{"compound": "tetragonal BeHg2Zn2Se5", "space_group": "I-4m2", "system": "uniaxial [100] strain of +2.4%, laterally clamped", "method": "r2SCAN", "energy relative to the unstrained cell [meV/atom]": 4.072, "uniaxial stress, positive in tension [GPa]": 2.222}
{"compound": "triclinic Ge4RuP4", "space_group": "P1", "system": "+3% equibiaxial strain in (001), other strain components zero", "method": "PBEsol", "energy relative to the unstrained cell [meV/atom]": 25.38, "mean in-plane stress, positive in tension [GPa]": 7.056}
{"compound": "wolframite-type InTaO4", "system": "(001) biaxial strain, ε = +1%", "method": "r2SCAN", "energy relative to the unstrained cell [meV/atom]": 2.243, "mean in-plane stress, positive in tension [GPa]": 2.930}
{"compound": "orthorhombic SrSn4Se5", "space_group": "Immm", "system": "-3% uniaxial deformation along [010]", "method": "r2SCAN", "energy relative to the unstrained cell [meV/atom]": 11.34, "uniaxial stress, positive in tension [GPa]": -4.551}
{"compound": "tetragonal ordered Mg0.75Zn0.25O", "space_group": "P4/nmm", "system": "(001) biaxial strain, ε = -2.25%", "method": "vdW-DF-cx", "energy relative to the unstrained cell [meV/atom]": 10.45, "mean in-plane stress, positive in tension [GPa]": -8.152}
{"compound": "monoclinic Ga3AlNAs3", "space_group": "Pm", "system": "(001) biaxial strain, ε = +0.5%", "method": "HSE06", "energy relative to the unstrained cell [meV/atom]": 0.341, "mean in-plane stress, positive in tension [GPa]": 0.956}
{"compound": "InGaAs2", "space_group": "Cm", "system": "+1.5% biaxial strain in the (001) plane", "method": "r2SCAN", "energy relative to the unstrained cell [meV/atom]": 3.958, "mean in-plane stress, positive in tension [GPa]": 1.622}
{"compound": "tetragonal K2AgSbO4", "space_group": "I-4", "system": "(001) biaxial strain, ε = -1%", "method": "LDA", "energy relative to the unstrained cell [meV/atom]": 0.929, "mean in-plane stress, positive in tension [GPa]": -0.849}
{"compound": "rhombohedral WS2", "system": "+1% uniaxial deformation along [11-20]", "method": "r2SCAN+D3(BJ)", "energy relative to the unstrained cell [meV/atom]": 1.271, "uniaxial stress, positive in tension [GPa]": 2.318}
{"compound": "monoclinic Rb2BiSbO4", "space_group": "C2", "system": "-3% uniaxial deformation along [100]", "method": "CHGNet 0.3.0+D3(BJ) (machine-learned potential)", "energy relative to the unstrained cell [meV/atom]": 1.595, "uniaxial stress, positive in tension [GPa]": -0.873}
{"compound": "hexagonal YbHgSn", "space_group": "P63mc", "system": "(0001) biaxial strain, ε = +1%", "method": "r2SCAN+SOC", "energy relative to the unstrained cell [meV/atom]": 2.334, "mean in-plane stress, positive in tension [GPa]": 1.279}
{"compound": "B3 MgTe", "system": "-2.4% uniaxial deformation along [001]", "method": "PBEsol", "energy relative to the unstrained cell [meV/atom]": 1.132, "uniaxial stress, positive in tension [GPa]": -0.434}
{"compound": "Rb2K2SeS", "space_group": "Pmn21", "system": "-1% biaxial strain in the (010) plane", "method": "PBEsol", "energy relative to the unstrained cell [meV/atom]": 0.804, "mean in-plane stress, positive in tension [GPa]": -0.393}
{"compound": "trigonal In2AlP2As", "space_group": "P3m1", "system": "(0001) biaxial strain, ε = +1%", "method": "PET-OMat-S (machine-learned potential)", "energy relative to the unstrained cell [meV/atom]": 2.138, "mean in-plane stress, positive in tension [GPa]": 1.311}
{"compound": "trigonal ordered Ga0.25In0.75As", "space_group": "P-3m1", "system": "+4.5% shear deformation between [1-100] and [0001]", "method": "PBEsol", "energy relative to the unstrained cell [meV/atom]": 4.626, "shear stress [GPa]": 1.148}
{"compound": "trigonal HgGeS", "space_group": "P3m1", "system": "(0001) biaxial strain, ε = +1.2%", "method": "rVV10", "energy relative to the unstrained cell [meV/atom]": 0.920, "mean in-plane stress, positive in tension [GPa]": 0.438}
{"compound": "Ru2Cu2Zn3Cd", "space_group": "Fmmm", "system": "+2% biaxial strain in the (001) plane", "method": "SevenNet-0 (machine-learned potential)", "energy relative to the unstrained cell [meV/atom]": 4.848, "mean in-plane stress, positive in tension [GPa]": 2.600}
{"compound": "SrMg2N2", "space_group": "P-3m1", "system": "-1% biaxial strain in the (0001) plane", "method": "vdW-DF", "energy relative to the unstrained cell [meV/atom]": 1.744, "mean in-plane stress, positive in tension [GPa]": -1.904}
{"compound": "alpha-AgGaO2", "space_group": "R-3m", "system": "+1.5% uniaxial strain along [1-100]", "method": "PET-OMAD-S+D3(BJ) (machine-learned potential)", "energy relative to the unstrained cell [meV/atom]": 1.608, "uniaxial stress, positive in tension [GPa]": 2.965}
{"compound": "tetragonal HfO2", "space_group": "P42/nmc", "system": "+4.5% uniaxial deformation along [001]", "method": "PBEsol", "energy relative to the unstrained cell [meV/atom]": 18.10, "uniaxial stress, positive in tension [GPa]": 11.37}
{"compound": "Sr2PbO4-type Cd2SnO4", "system": "+1.5% uniaxial deformation along [001]", "method": "PBEsol", "energy relative to the unstrained cell [meV/atom]": 1.708, "uniaxial stress, positive in tension [GPa]": 2.864}
{"compound": "beta-Si3N4", "space_group": "P63/m", "system": "(0001) biaxial strain, ε = +1%", "method": "r2SCAN", "energy relative to the unstrained cell [meV/atom]": 3.790, "mean in-plane stress, positive in tension [GPa]": 5.777}
{"compound": "monoclinic TeSe2", "space_group": "C2", "system": "(010) biaxial strain, ε = -1.5%", "method": "r2SCAN+D3(BJ)", "energy relative to the unstrained cell [meV/atom]": 2.391, "mean in-plane stress, positive in tension [GPa]": -0.882}
{"compound": "hexagonal TaRuCo", "space_group": "P63/mmc", "system": "-1.5% uniaxial deformation along [0001]", "method": "MACE-MPA-0 (machine-learned potential)", "energy relative to the unstrained cell [meV/atom]": 3.715, "uniaxial stress, positive in tension [GPa]": -5.717}